Calculations on an Y6CSe3S2(010) slab (space group C2/m, no. 12) (11.6-Å-thick slab) with r2SCAN meta-GGA yield an average nearest-neighbor distance of 2.627 Å, a height difference between the highest and lowest nuclei in the film of 10.09 Å and a minimum interatomic distance of 2.389 Å.

With vdW-DF, we obtain for substitutional Al on the Si site (AlSi) in CuSiO3 (space group Pmma, no. 51) (25% Al-doped) (remark: not the ground state) a total magnetization of the cell of 3 Bohr magnetons and a largest atomic spin magnetic moment of 0.467 Bohr magnetons.

With r2SCAN meta-GGA, we obtain for Ta3NbMo4 (space group P4/mmm, no. 123) a DOS within ~0.4 eV of EF of 0.707 states/eV per atom.

Calculations on substitutional Fe on the Ni site (FeNi) in TaNi3 (space group Pm-3n, no. 223) (on 1 of 24 sublattice sites) with r2SCAN meta-GGA yield a substitution energy E_sub of 0.44 eV.